First-principles data

- low-cristobalite SiO₂(101) (single-silanol coverage: 4.9 nm⁻²), band of the C-H stretch of CH2 bonded to C and N (mixed with the antisymmetric C-H stretch of CH2 bonded to two C; the highest in wavenumber of 3 such; one mode per cell) at the reacting site after the step O-H* + SiMe3(NC4H8) → O-SiMe2(NC4H8)* + CH4, A_cell = 1.6 nm²: PBEsol (remark: such values missed their lab check in r2SCAN+rVV10; the product may have lower forms) band position (harmonic approximation) 3032 cm^-1
- Ru(0001), with a quarter layer of O in hcp hollows (2×2), band of the antisymmetric Ti-O stretch of O bonded to three Ru and Ti (mixed with the Ru-O stretch of O bonded to three Ru and Ti; symmetric Ti-N stretch of N bonded to two C and Ti; one mode per cell) at the reacting site after the step Ti(NMe2)4 → Ti(NMe2)3* + NMe2*, 1.0 nm² cell: PBEsol (remark: such values missed their lab check in r2SCAN+rVV10; the product may have lower forms) band position (harmonic approximation) 567 cm^-1
- zinc-blende ZnS, S monovacancy adjacent to interstitial H, charge -1, C2v symmetry, local vibrational mode: the highest of 3, an asymmetric Zn-H-Zn stretch: RPBE at r2SCAN's lattice (remark: the cell may be too small; rough, as the stretch pulls hard on its neighbours) vibrational wavenumber in the harmonic approximation using a cell with 64 sites and a single k point 1699 cm^-1
- uncovered (111) face of rhodium, band of the O-C stretch of CH3 bonded to O (one mode per cell) at the reacting site before the step OMe* + H* → MeOH (earlier: MeOH dissociates at a bond to H), A_cell = 1.0 nm²: r2SCAN+rVV10 (remark: such values missed their lab check in r2SCAN+rVV10) band position (harmonic approximation) 1014 cm^-1, ω_harm (D in place of H) 998 cm^-1
- adsorbate-free Ge(100) with tilted dimers in a p(2×2) arrangement, band of the Ge-Cl stretch of Cl bonded to Ge (one mode per cell) at the reacting site after the step MoO2Cl2 → MoO2Cl* + Cl*, A_cell = 1.3 nm²: rev-vdW-DF2 (remark: the product may have lower forms) band position (harmonic approximation) 352 cm^-1
- bixbyite In₂O₃, substitutional Al impurity at the In site adjacent to a substitutional N impurity at the O site, charge +2, C1 symmetry, local vibrational mode: the 2nd highest of 3 found about its light atoms, shared by the defect's Al and N: HSE06 at r2SCAN's lattice (remark: its lab check passed, but had no case like this) harmonic wavenumber ν̃ 685 cm^-1
- a-InGaZnO₄ with 6.9 surface OH sites per nm², band of the bend of OH bonded to Ga (the lower in wavenumber of 2 such; one mode per cell) at the reacting site before the step O-H* + SiMe3(NMe2) → O-SiMe3* + HNMe2, A_cell = 1.2 nm²: rev-vdW-DF2 (remark: such values missed their lab check in r2SCAN+rVV10; one small patch, and a learned potential made the glass) band position (harmonic approximation) 841 cm^-1
- ZrO₂(001) (monoclinic, hydroxylated, 7.5 bridging OH/nm²), band of the bend of OH bonded to two Zr (mixed with the antisymmetric Zr-O stretch of OH bonded to two Zr; the 3rd highest in wavenumber of 4 such; 4 modes per cell), A_cell = 1.1 nm²: HSE06-D3(BJ) (remark: such values missed their lab check in r2SCAN+rVV10; less sure, as it couples to atoms that were held) intensity-weighted average harmonic wavenumber 588 cm^-1
- zinc-blende SiGe (space group F4̄3m, cubic), substitutional Sn impurity at the Ge site adjacent to interstitial F, an ordered alloy, charge +1, C1 but nearly Cs symmetry, local vibrational mode: the highest of 5 found about its light atoms, mainly a stretch of Si-F: HSE06 at r2SCAN's lattice (remark: the defect has a further local mode, which wasn't calculated) vibrational wavenumber in the harmonic approximation using a cell with 64 sites and a single k point 704 cm^-1
- 2H-MoS2 (space group P63/mmc), O on S's site next to interstitial H, 2H polytype, at the measured lattice, charge 0, Cs symmetry, local vibrational mode: the highest of 4, mainly a stretch of O-H: HSE06 harmonic wavenumber ν̃ 3702 cm^-1
- H-terminated Si(100)-(2×1) (one H per dimer atom), band of the symmetric N-C stretch of CH2 bonded to C and N (mixed with the antisymmetric Hf-N stretch of N bonded to two C and Hf; skeletal bend at N bonded to two C and Hf; the lower in wavenumber of 2 such; one mode per cell) at the reacting site after the step Si-H* + Hf(NEt2)4 → Si-Hf(NEt2)3* + HNEt2, A_cell = 1.2 nm²: PBEsol (remark: the product may have lower forms) band position (harmonic approximation) 550 cm^-1
- HfZrO₄ (space group Pc, monoclinic), substitutional N impurity at the O site adjacent to a substitutional Y impurity at the Zr site, polar orthorhombic phase, Hf and Zr in alternate (001) planes, charge +3, at a 3-fold site of O, C1 symmetry, local vibrational mode: the 2nd highest of 2, mainly a stretch of O-N: RPBE at r2SCAN's lattice (remark: its lab check passed, but had no case like this) harmonic wavenumber ν̃ 947 cm^-1
- HfO2 (space group Pca21), Zr on Hf's site next to interstitial H, charge +1, C1 symmetry, local vibrational mode: the 2nd highest of 3, a bend or wag of H across its bond to O: r2SCAN harmonic wavenumber ν̃ 971 cm^-1, harmonic vibrational frequency with ¹⁸O substituted for ¹⁶O at an O site 0.97 Å from the defect H atom 969 cm^-1
- β-Si₃N₄(0001) with NH₂ and NH coverages of 6.0 and 6.0 nm⁻², band of the antisymmetric Si-N stretch of NH bonded to two Si (one mode per cell) at the reacting site after the step N-H* + MoCl5 → N-MoCl4* + HCl, A_cell = 1.5 nm²: rev-vdW-DF2 (remark: such values missed their lab check in r2SCAN+rVV10; other bonds also changed, which the equation doesn't show; the product may have lower forms; less sure, as it couples to atoms that were held) band position (harmonic approximation) 912 cm^-1
- hydroxylated (0001) face of La₂O₃ in the hexagonal phase with an areal density of 10.0 OH per nm², band of the O-H stretch of weakly hydrogen-bonded OH bonded to three La (the lower in wavenumber of 2 such; one mode per cell) at the reacting site before the step O-H* + MoO2Cl2 → O-MoO2Cl* + HCl, A_cell = 1.2 nm²: r2SCAN+rVV10 (remark: such values missed their lab check in r2SCAN+rVV10; one of several forms of this termination) band position (harmonic approximation) 3719 cm^-1, ω_harm (D in place of H) 2706 cm^-1
- hydroxylated α-Al₂O₃(0001) (15.3 bridging OH/nm²), band of the antisymmetric Al-O stretch of OH bonded to two Al (one mode per cell) at the reacting site after the step O-H* + O-HfCl3* → (O)2HfCl2* + HCl (earlier: HfCl4 binds at O-H and loses Cl as HCl), A_cell = 1.4 nm²: PBEsol (remark: such values missed their lab check in r2SCAN+rVV10; the product may have lower forms; less sure, as it couples to atoms that were held) band position (harmonic approximation) 600 cm^-1
- uncovered (110) face of molybdenum, band of the bend of SiH bonded to three Mo (the lower in wavenumber of 2 such; one mode per cell) at the reacting site after the step SiH3(NiPr2) → SiH3* + NiPr2*, A_cell = 1.1 nm²: PBEsol (remark: such values missed their lab check in r2SCAN+rVV10; the product may have lower forms) band position (harmonic approximation) 479 cm^-1
- 4H-SiC(0001) passivated with one OH group per surface silicon, band of the torsion of OH bonded to Si (one mode per cell) at the reacting site after the step O-H* + Hf(NMe2)4 → O-Hf(NMe2)3* + HNMe2, A_cell = 1.0 nm²: rev-vdW-DF2 (remark: an idealized termination; the product may have lower forms) band position (harmonic approximation) 1020 cm^-1
- GaN, substitutional S impurity at the N site adjacent to a substitutional Sc impurity at the Ga site, charge +1, C3v symmetry, local vibrational mode: the 2nd highest of 2, mainly a stretch of Sc-S, in a phonon gap: HSE06 at r2SCAN's lattice (remark: its lab check passed, but had no case like this) harmonic wavenumber ν̃ 389 cm^-1
- uncovered (111) face of aluminum, band of the symmetric Ru-C stretch of CH bonded to two C and Ru (one mode per cell) at the reacting site after the step RuCp2 → Ru(C5H5)* + C5H5*, A_cell = 1.1 nm²: rev-vdW-DF2 (remark: such values missed their lab check in r2SCAN+rVV10; the product may have lower forms) band position (harmonic approximation) 311 cm^-1
- cuprite (Cu₂O), interstitial H, charge 0, D2d symmetry, local vibrational mode: the highest of 2 found about its light atoms: r2SCAN harmonic wavenumber ν̃ 1120 cm^-1, harmonic LVM frequency ω after D-for-H substitution at the defect 812 cm^-1
- cubic Y2O3 (space group Ia-3), Ca on Y's site next to Si on Y's site, charge 0, C1 symmetry, local vibrational mode: the highest of 4, mainly a stretch of O-Si: HSE06 at r2SCAN's lattice (remark: its lab check passed, but had no case like this) harmonic wavenumber ν̃ 815 cm^-1
- bare TiN(100), band of the C-H stretch of CH3 bonded to Si (2 modes per cell) at the reacting site after the step SiMe3Cl → SiMe3* + Cl*, 1.2 nm² cell: r2SCAN+rVV10 (remark: such values missed their lab check in r2SCAN+rVV10; the product may have lower forms) intensity-weighted average harmonic wavenumber 3041 cm^-1, anharmonic vibrational frequency in the Morse approximation 2912 cm^-1, ω_harm (D in place of H) 2238 cm^-1
- GaAs, substitutional Mg impurity at the Ga site adjacent to a substitutional O impurity at the As site, charge -2, Cs symmetry, local vibrational mode: the 3rd highest of 3: HSE06 at r2SCAN's lattice vibrational wavenumber in the harmonic approximation using a cell with 64 sites and a single k point 315 cm^-1